{"compound": "FeCoNi2", "space_group": "Pmmm, #47", "method": "EAM (force field)", "bulk modulus B [GPa]": 163}
{"compound": "RbKBrI", "space_group": "P4/mmm, #123", "system": "neutral iodine vacancy, 32-atom cell", "method": "PBE", "total spin moment ms of the cell [μB]": 1, "largest atomic spin magnetic moment [μB]": 0.019}
{"compound": "B3N2P", "space_group": "P3m1", "method": "LDA", "N(E) within ~0.4 eV of EF [states/eV per atom]": 0.055}
{"compound": "Ag3In (11-20)", "space_group": "P-6m2, #187", "system": "4.6 Å film", "method": "PBE", "average distance from each atom to its closest neighbor [Å]": 2.833, "separation of the film's two opposite outermost atomic planes [Å]": 3.883, "shortest interatomic distance [Å]": 2.747}
{"compound": "RuNi (100)", "space_group": "C2/m, #12", "system": "16.7 Å film", "method": "LDA", "surface energy γ [J m⁻²]": 2.83}
{"compound": "Mg7S6Se", "space_group": "Imm2", "system": "Sb substituting for S (site 2 of 3), 8.33% Sb", "method": "r²SCAN", "a [Å]": 4.044, "lattice constant b [Å]": 28.75, "lattice parameter c [Å]": 5.733, "average of the 4 shortest interatomic distances from the doping site [Å]": 2.782, "change in average atomic volume [%]": 3.210}
{"compound": "MgMn6Al3As3", "space_group": "P-6m2, #187", "method": "LDA", "remark": "doubtful: it includes the strain energy of another functional's geometry", "enthalpy of formation [eV per atom]": -0.10}
{"compound": "YAl3N4", "space_group": "Pmmm, #47", "method": "LDA", "maximum phonon frequency at Γ (simulation cell) [cm^-1]": 776.5}
{"compound": "TaWTe4", "space_group": "P-6m2, #187", "system": "neutral tungsten interstitial, 24-atom cell", "method": "rev-vdW-DF2", "N(E) within ~0.4 eV of EF [states/eV per atom]": 0.542}
{"compound": "NaLuO2", "space_group": "I41/amd", "system": "(001) surface, 5.0 Å film", "method": "PBE", "valence band maximum below the vacuum level [eV]": 4.58}
{"compound": "stishovite (SiO2)", "space_group": "P42/mnm", "system": "(110) surface, 12.0 Å film", "method": "PBE", "surface energy γ [J m⁻²]": 1.03, "experimental value": "SiO2 (amorphous): mean surface energy 0.26 J/m² (296 K, total surface energy, anhydrous, heat of solution)"}
{"compound": "SnSi3C4", "space_group": "P-43m", "system": "Ga substituting for Si, 1 in 12", "method": "PBE", "calculated width of the largest electronic gap close to EF [eV]": 1.498, "calculated E_LUMO − E_HOMO [eV]": 0.000}